r2SCAN+rVV10 run on amorphous Ge–Si–Te (22 at.% Ge, 25 at.% Si and 53 at.% Te) (remark: a learned potential made the glass) finished: isochoric specific heat capacity from harmonic phonons at 500 K = 0.268 J/g·K, isochoric specific heat capacity from harmonic phonons at 600 K = 0.270 J/g·K
r2SCAN+rVV10 run on amorphous GePbOx (Ge:Pb = 78:22) (remark: a learned potential made the glass; this method failed its lab check; its conductivities tend to be low) finished: Allen–Feldman thermal conductivity κAF at T = 100 K = 0.274 W/m·K, Allen–Feldman thermal conductivity κAF at T = 150 K = 0.346 W/m·K, Allen–Feldman thermal conductivity κAF at T = 200 K = 0.392 W/m·K, Allen–Feldman thermal conductivity κAF at T = 250 K = 0.424 W/m·K, Allen–Feldman thermal conductivity κAF at T = 400 K = 0.477 W/m·K, Allen–Feldman thermal conductivity κAF at T = 500 K = 0.495 W/m·K
r2SCAN with HSE06's shift run on amorphous Ge–Te–Se (25 at.% Ge, 37 at.% Te and 38 at.% Se) (remark: a learned potential made the glass) finished: refractive index (1550 nm) = 3.153
r2SCAN+rVV10 run on amorphous Sn0.65Si0.25In0.1Ox (remark: a learned potential made the glass) finished: density = 5.57 g/cm³
r2SCAN+rVV10 run on amorphous Sb–Se (57 at.% Sb and 43 at.% Se) (remark: a learned potential made the glass) finished: density = 5.59 g/cm³
r2SCAN+rVV10 run on amorphous Si-Zr-O-N (cation ratio Si:Zr = 75:25, N/(N+O) = 0.59) (remark: a learned potential made the glass) finished: isochoric specific heat capacity from harmonic phonons at 100 K = 0.184 J/g·K, isochoric specific heat capacity from harmonic phonons at 150 K = 0.307 J/g·K, isochoric specific heat capacity from harmonic phonons at 200 K = 0.414 J/g·K, isochoric specific heat capacity from harmonic phonons at 250 K = 0.505 J/g·K, isochoric specific heat capacity from harmonic phonons at 300 K = 0.580 J/g·K, isochoric specific heat capacity from harmonic phonons at 400 K = 0.690 J/g·K
HSE run on amorphous Zr2Al2O7, interstitial C, mean over sites (remark: this method failed its lab check; a learned potential made the glass) finished: trap level Et − Ev (+1/−2) = 3.52 eV, trap depth Ec − Et (+1/−2) = 1.75 eV, trap level Et − Ev (+2/−4) = 3.76 eV, trap depth Ec − Et (+2/−4) = 1.52 eV
r²SCAN run on amorphous As–Te–Se (45 at.% As, 29 at.% Te and 26 at.% Se) (remark: a learned potential made the glass) finished: static dielectric constant = 16.972